With ωB97M-V/SMD//B3LYP-D4 with 12 explicit outer waters, we obtain for the aqueous half-reaction [AsO3(OH)]²⁻ + 2 H⁺ + 2 e⁻ ⇌ [AsO2(OH)]²⁻ + H2O (remark: the method's mean absolute error on like measurements is 0.19 V) a standard reduction potential vs. SHE of 0.10 V.
Calculations on the aqueous half-reaction [RuO(OH)4] + H2O + 2 H⁺ + 2 e⁻ ⇌ [Ru(OH)4(H2O)2] with PBE0-D3(BJ)/SMD//B3LYP-D4 with no outer waters (remark: the same calculation in ωB97M-V/SMD missed its lab check; the method's mean absolute error on like measurements is 0.38 V) yield a standard reduction potential vs. SHE of 0.88 V.
Calculations on the aqueous half-reaction [VCl2(H2O)4]⁺ + e⁻ ⇌ [VCl2(H2O)4] with ωB97M-V/C-PCM//B3LYP-D4 with no outer waters and a literature proton hydration energy (remark: the same calculation in ωB97M-V/SMD missed its lab check) yield a standard reduction potential vs. SHE of 0.62 V.
Calculations on the aqueous half-reaction [RuOF3(OH)(H2O)] + 2 H⁺ + 2 e⁻ ⇌ [RuF3(OH)(H2O)2] with PBE0-D3(BJ)/SMD//B3LYP-D4 with 12 explicit outer waters (remark: the method's mean absolute error on like measurements is 0.19 V; a closed shell was kept, though an open one is lower) yield a standard reduction potential vs. SHE of 1.75 V.
With r²SCAN-D4/SMD//B3LYP-D4 with 12 explicit outer waters, we obtain for the aqueous half-reaction [MoO3Cl]⁻ + 2 H2O + H⁺ + e⁻ ⇌ [MoOCl(OH)3(H2O)]⁻ (remark: the method's mean absolute error on like measurements is 0.30 V) a standard reduction potential vs. SHE of -0.07 V.
Calculations on the aqueous half-reaction [MoO2Cl2(OH)(H2O)]⁻ + H⁺ + e⁻ ⇌ [MoOCl2(OH)2(H2O)]⁻ with LC-ωPBE-D3(BJ)/SMD//B3LYP-D4 with no outer waters (remark: the same calculation in ωB97M-V/SMD missed its lab check; the method's mean absolute error on like measurements is 0.44 V) yield a standard reduction potential vs. SHE of 0.57 V.
With LC-ωPBE-D3(BJ)/SMD//B3LYP-D4 with no outer waters and a literature proton hydration energy, we obtain for the aqueous half-reaction [Fe(C6H5N3)(H2O)5]³⁺ + e⁻ ⇌ [Fe(C6H5N3)(H2O)5]²⁺ (ligand, in any protonation state: benzotriazole) (remark: the same calculation in ωB97M-V/SMD missed its lab check; the method's mean absolute error on like measurements is 0.44 V) a standard reduction potential vs. SHE of 1.92 V.
Calculations on the aqueous half-reaction [RuO2F(OH)(H2O)] + H2O + 2 H⁺ + 2 e⁻ ⇌ [RuF(OH)3(H2O)2] with ωB97M-V/SMD//B3LYP-D4 with no outer waters (remark: this method missed its lab check; the method's mean absolute error on like measurements is 0.49 V) yield a standard reduction potential vs. SHE of 1.37 V.
With ωB97M-V/SMD//B3LYP-D4 with no outer waters and a literature proton hydration energy, we obtain for the aqueous half-reaction [Ce(HO2)(H2O)7]³⁺ + e⁻ ⇌ [Ce(HO2)(H2O)6]²⁺ + H2O (ligand, in any protonation state: peroxide) (remark: this method missed its lab check; the method's mean absolute error on like measurements is 0.49 V) a standard reduction potential vs. SHE of 1.90 V.
Calculations on the aqueous half-reaction [MoO2F2(H2O)2] + H⁺ + e⁻ ⇌ [MoOF2(OH)(H2O)2] with PBE0-D3(BJ)/SMD//B3LYP-D4 with 12 explicit outer waters (remark: the method's mean absolute error on like measurements is 0.19 V) yield a standard reduction potential vs. SHE of 0.38 V.
With PBE0-D3(BJ)/SMD//B3LYP-D4 with 12 explicit outer waters, we obtain for the aqueous half-reaction [IrCl(H2O)5]³⁺ + e⁻ ⇌ [IrCl(H2O)5]²⁺ (remark: the method's mean absolute error on like measurements is 0.19 V) a standard reduction potential vs. SHE of 1.80 V.
Calculations on the aqueous half-reaction [MnO4]⁻ + H⁺ + e⁻ ⇌ [MnO3(OH)]⁻ with ωB97M-V/SMD//B3LYP-D4 with no outer waters (remark: this method missed its lab check; the method's mean absolute error on like measurements is 0.49 V) yield a standard reduction potential vs. SHE of 1.69 V.
Calculations on the aqueous half-reaction [FeCl3(H2O)3] + e⁻ ⇌ [FeCl3(H2O)3]⁻ with r²SCAN-D4/SMD//B3LYP-D4 with 12 explicit outer waters (remark: the method's mean absolute error on like measurements is 0.30 V) yield a standard reduction potential vs. SHE of 0.17 V.
Calculations on the aqueous half-reaction [VO2(OH)2]⁻ + H2O + H⁺ + e⁻ ⇌ [VO(OH)3(H2O)]⁻ with r²SCAN-D4/SMD//B3LYP-D4 with no outer waters (remark: the same calculation in ωB97M-V/SMD missed its lab check; the method's mean absolute error on like measurements is 0.26 V) yield a standard reduction potential vs. SHE of -0.36 V.
Calculations on the aqueous half-reaction [MoF(OH)4(H2O)]⁻ + H⁺ + e⁻ ⇌ [MoF(OH)3(H2O)2]⁻ with ωB97M-V/SMD//B3LYP-D4 with 12 explicit outer waters (remark: the method's mean absolute error on like measurements is 0.19 V) yield a standard reduction potential vs. SHE of 0.03 V.
With PBE0-D3(BJ)/SMD//B3LYP-D4 with no outer waters and a literature proton hydration energy, we obtain for the aqueous half-reaction [Te(OH)6] + 2 e⁻ ⇌ [TeO2(OH)2]²⁻ + 2 H2O (remark: the same calculation in ωB97M-V/SMD missed its lab check; the method's mean absolute error on like measurements is 0.38 V) a standard reduction potential vs. SHE of 0.10 V.
Calculations on the aqueous half-reaction [IrCl4(H2O)2] + e⁻ ⇌ [IrCl4(H2O)2]⁻ with ωB97M-V/SMD//B3LYP-D4 with 12 explicit outer waters (remark: the method's mean absolute error on like measurements is 0.19 V) yield a standard reduction potential vs. SHE of 1.51 V.
With PBE0-D3(BJ)/SMD//B3LYP-D4 with no outer waters, we obtain for the electrochemical reduction of [PtCl3(OH)2(H2O)]⁻(aq) to [PtCl3(H2O)]⁻(aq) + 2 H2O by 2 e⁻ and 2 H⁺ (remark: the same calculation in ωB97M-V/SMD missed its lab check; the method's mean absolute error on like measurements is 0.38 V; a species may have a lower form) a standard reduction potential vs. SHE of 1.21 V.
Calculations on the aqueous half-reaction [CrF2(H2O)4]⁺ + e⁻ ⇌ [CrF2(H2O)3] + H2O with ωB97M-V/SMD//B3LYP-D4 with no outer waters and a literature proton hydration energy (remark: this method missed its lab check; the method's mean absolute error on like measurements is 0.49 V) yield a standard reduction potential vs. SHE of -0.35 V.
Calculations on the aqueous half-reaction [MoO2Cl(OH)(H2O)2] + H⁺ + e⁻ ⇌ [MoOCl(OH)2(H2O)2] with r²SCAN-D4/SMD//B3LYP-D4 with no outer waters (remark: the same calculation in ωB97M-V/SMD missed its lab check; the method's mean absolute error on like measurements is 0.26 V) yield a standard reduction potential vs. SHE of -0.04 V.
With ωB97M-V/SMD//B3LYP-D4 with no outer waters and a literature proton hydration energy, we obtain for the aqueous half-reaction [Au(H2O)4]³⁺ + 2 e⁻ ⇌ [Au(H2O)2]⁺ + 2 H2O (remark: this method missed its lab check; the method's mean absolute error on like measurements is 0.49 V) a standard reduction potential vs. SHE of 2.44 V.
With ωB97M-V/SMD//B3LYP-D4 with no outer waters and a literature proton hydration energy, we obtain for the aqueous half-reaction [MoCl4(H2O)2] + e⁻ ⇌ [MoCl4(H2O)2]⁻ (remark: this method missed its lab check; the method's mean absolute error on like measurements is 0.49 V) a standard reduction potential vs. SHE of 1.02 V.
With PBE0-D3(BJ)/SMD//B3LYP-D4 with no outer waters, we obtain for the aqueous half-reaction [Pd(OH)3(H2O)3]⁺ + 2 H⁺ + 2 e⁻ ⇌ [Pd(OH)(H2O)3]⁺ + 2 H2O (remark: the same calculation in ωB97M-V/SMD missed its lab check; the method's mean absolute error on like measurements is 0.38 V) a standard reduction potential vs. SHE of 1.60 V.
Calculations on the electrochemical reduction of [As(HPO4)(OH)4]⁻(aq) to [As(HPO4)(OH)2]⁻(aq) + 2 H2O by 2 e⁻ and 2 H⁺ (ligand, in any protonation state: phosphate) with PBE0-D3(BJ)/SMD//B3LYP-D4 with 12 explicit outer waters (remark: the method's mean absolute error on like measurements is 0.19 V) yield a standard reduction potential vs. SHE of 0.64 V.
Calculations on the aqueous half-reaction [Ru(CH3N5)(OH)(H2O)4]²⁺ + e⁻ ⇌ [Ru(CH2N5)(H2O)5]⁺ (ligand, in any protonation state: 5-aminotetrazolate) with ωB97M-V/C-PCM//B3LYP-D4 with no outer waters and a literature proton hydration energy (remark: the same calculation in ωB97M-V/SMD missed its lab check) yield a standard reduction potential vs. SHE of 0.79 V.
With ωB97M-V/SMD//B3LYP-D4 with 12 explicit outer waters, we obtain for the aqueous half-reaction [CrCl(H2O)5]²⁺ + e⁻ ⇌ [CrCl(H2O)4]⁺ + H2O (remark: the method's mean absolute error on like measurements is 0.19 V) a standard reduction potential vs. SHE of -0.26 V.
With PBE0-D3(BJ)/SMD//B3LYP-D4 with no outer waters, we obtain for the aqueous half-reaction [MoCl(OH)4(H2O)]⁻ + H⁺ + e⁻ ⇌ [MoCl(OH)3(H2O)2]⁻ (remark: the same calculation in ωB97M-V/SMD missed its lab check; the method's mean absolute error on like measurements is 0.38 V; a structure keeps a stray imaginary mode) a standard reduction potential vs. SHE of -0.55 V.
Calculations on the aqueous half-reaction [Cu(NH3)4(H2O)2]²⁺ + e⁻ ⇌ [Cu(NH3)4]⁺ + 2 H2O with ωB97M-V/SMD//B3LYP-D4 with no outer waters and a literature proton hydration energy (remark: this method missed its lab check; the method's mean absolute error on like measurements is 0.49 V) yield a standard reduction potential vs. SHE of 0.18 V.
With PBE0-D3(BJ)/SMD//B3LYP-D4 with 12 explicit outer waters, we obtain for the aqueous half-reaction [VO2Cl(H2O)3] + e⁻ ⇌ [VOCl(OH)2(H2O)]⁻ + H2O (remark: the method's mean absolute error on like measurements is 0.19 V) a standard reduction potential vs. SHE of 0.94 V.
With PBE0-D3(BJ)/SMD//B3LYP-D4 with 12 explicit outer waters, we obtain for the aqueous half-reaction [MoO2F2(H2O)2] + e⁻ ⇌ [MoOF2(OH)2]⁻ + H2O (remark: the method's mean absolute error on like measurements is 0.19 V) a standard reduction potential vs. SHE of 0.18 V.
Calculations on the aqueous half-reaction [Ru(OH)4(H2O)2] + H⁺ + e⁻ ⇌ [Ru(OH)3(H2O)3] with LC-ωPBE-D3(BJ)/SMD//B3LYP-D4 with no outer waters (remark: the same calculation in ωB97M-V/SMD missed its lab check; the method's mean absolute error on like measurements is 0.44 V) yield a standard reduction potential vs. SHE of 0.67 V.
With ωB97M-V/SMD//B3LYP-D4 with no outer waters, we obtain for the aqueous half-reaction [Pd(OH)2(H2O)4]²⁺ + 2 H⁺ + 2 e⁻ ⇌ [Pd(H2O)4]²⁺ + 2 H2O (remark: this method missed its lab check; the method's mean absolute error on like measurements is 0.49 V) a standard reduction potential vs. SHE of 1.93 V.